Computed values

crystal; symmetry; system; functional; remark; ionization energy [eV]
orthorhombic Cs1 Rb1 Sb1 Tl1; Imm2, #44; (010) face, slab thickness = 12.4 Å; TM; -; 1.96
Ba2HgPSb; P21/m; (100) surface, 7.6 Å film; HISS+SOC; -; 3.35
B2 C2 Sr1; -; (100) thin film, thickness ≈ 8 Å, indexed as {110} in the underlying tetragonal cell; DFT-PBEsol; -; 4.25
cubic Ce1 Cs2 I6; Fm-3m, #225; (111) face, slab thickness = 13.6 Å; DFT-HSE06; -; 6.39
tetragonal Br5 Fr4 Tl1; I4, #79; (110) face, slab thickness = 16.0 Å; DFT-HSE06; -; 5.44
hexagonal radium oxide (RaO); P63/mmc, #194; (11-20) face, slab thickness = 15.5 Å; DFT-PBEsol; -; 2.13
trigonal Al1 C1 N1 Si1; P3m1, #156; (11-20) face, slab thickness = 6.2 Å; DFT-PBEsol; -; 5.24
monoclinic Mo2 Se1 Te3; Cm, #8; nanosheet, N = 2 layers; rSCAN; doubtful; 5.35
SrHOCl; P63mc; (11-20) surface, 10.3 Å film; DFT-r2SCAN; -; 6.07
Cd2HgSe2Te; P3m1; (11-20) surface, 8.8 Å film; DFT-PBEsol; -; 5.36
6H-lead diiodide; P3m1, #156; nanosheet, N = 2 layers; rev-vdW-DF2; -; 6.44
Br1 Mg1 Sb1 Se2; -; (110) thin film, thickness ≈ 11 Å, indices referred to the ordered cell, I substituted for the outermost Br; DFT-r2SCAN; -; 6.03
tetragonal Al2 As1 In1 P2; I-4m2, #119; (100) face, slab thickness = 8.0 Å; DFT-r2SCAN; -; 5.63
orthorhombic Cd1 Hg4 S1 Se4; Imm2, #44; (010) face, slab thickness = 8.6 Å; DFT (LDA); -; 5.56
orthorhombic Cd4 Pb1 Te5; Imm2, #44; (100) face, slab thickness = 6.9 Å; DFT-HSE06; -; 5.34
CaZrO3; R-3; (0001) surface, 10.1 Å film; TASK; -; 4.10
orthorhombic Co1 Mo1 O6 Te1; P21212, #18; nanosheet, 1L; DFT-HSE06; not the ground state; 7.88
tetragonal Cd1 Hg1 S2; I-42d, #122; (110) face, slab thickness = 6.2 Å; TASK; -; 5.88
tetragonal Au1 C2 Na1; P4/mmm, #123; (110) face, slab thickness = 5.3 Å; DFT-HSE06; -; 6.24
orthorhombic Cu2 O5 Sr3; Immm, #71; (010) face, slab thickness = 7.8 Å; DFT-PBEsol; -; 3.73
orthorhombic Cd1 Pb2 Te3; Immm, #71; (001) face, slab thickness = 19.9 Å; DFT-r2SCAN; -; 4.60
orthorhombic silver indium diselenide (AgInSe2); Pna21, #33; (010) face, slab thickness = 4.3 Å; optB86b-vdW; -; 5.68
orthorhombic Ag2 Cr1 F8 Ga1; Cmmm, #65; (010) face, slab thickness = 7.6 Å; DFT (LDA); -; 6.58
trigonal Si1 Te3 Y1; P-31m, #162; nanosheet, N = 2 layers; HSE06+D3; -; 6.15